Simulation summary

(101) face of alpha-cristobalite SiO2 carrying 4.9 hydroxyls per square nanometre as single silanols, Nb atom (in C16H41N4Nb; bonded to 4 N, and to O of the surface) of reacted Nb(NtBu)(NEt2)3 (turned into C16H41N4Nb (with H2 from the slab, on O)), coverage 0.61 × 10¹⁴ cm⁻² by r²SCAN+rVV10 (remark: other products may be lower) → shortest bond length Nb-N 1.75 Å, longest bond length Nb-N 2.38 Å, bond length Nb-O (to the surface) 2.01 Å, height above the adsorbate-free surface's top heavy atom 1.9 Å